Computed values

We ran r2SCAN on Y6MoO12 (R-3, rhombohedral) (+1.5% shear strain between [11-20] and [1-100]) and found that its lowest zone-center optical phonon frequency (negative if imaginary) is 109.5 cm^-1, its average high-frequency dielectric constant is 4.457 and its direction-averaged n(0) is 2.111.
When KAgF2 (R-3m, rhombohedral) is calculated with SevenNet-0 (machine-learned potential) (remark: doubtful: it relaxed to a cell whose proportions differ from the given one's by over 8%), the ΔHf is -1.87 eV/atom.
When Cu9SnRh2 (Immm, orthorhombic) is calculated with PBEsol, the incompressibility is 170 GPa.
When Ba2ZrS2Se2 (I4/mmm) is calculated with TASK, the computed lowest direct bandgap is 1.166 eV.